DFT results

- reaction Ir(MeCp)(cod)* → Ir(cyclo[CCH2CH2CHCHCH2CH2CH])(MeCp)* + H* on Ir(211) precovered with 7.7 NH per nm², 1.82 nm² cell, cod: 1,5-cyclooctadiene: optB88-vdW//rev-vdW-DF2 (remark: the same calculation in rev-vdW-DF2 missed its lab check on clean surfaces' barriers; DFT didn't follow the whole path) energy barrier for the surface reaction from the adsorbed initial state 1.36 eV